First-principles data

According to HSEsol, a pair made of zirconium substituting for aluminum and magnesium substituting for aluminum in α-Al₂O₃ (space group R-3c, no. 167) (charge-state-specific ground-state geometry) (remark: the supercell may bias an open shell's anisotropy; not checked against measurements) has a slope of the formation energy with tensile biaxial strain in the (001) plane (charge -1, Fermi level at the valence band top) of -539 meV/%, a slope of the formation energy with tensile strain under uniaxial stress along [100] (charge -1, Fermi level at the valence band top, minimum over orientations) of -206 meV/% and a slope of the formation energy with tensile strain under uniaxial stress along [100] (charge -1, Fermi level at the valence band top, maximum over orientations) of -176 meV/%.

At the PBE0-D3(BJ) on r2SCAN+rVV10 geometries level, the reaction Si-O + HBr → Si-Br + H-O of one molecule with one Si-O bond in amorphous silicon oxycarbide with 9% C and no H (modelled as Si42C10O64) (at one 1.66 Å bond picked as typical, with the attacked Si bonded to 3 O and 1 C, and the leaving O to 2 Si at an angle of 129° to the bond) (remark: not checked against measurements; the glass is a bond-switching model) shows an energy of the molecule beside the bond before it reacts (relative to the free gas and the empty glass) of -0.44 eV.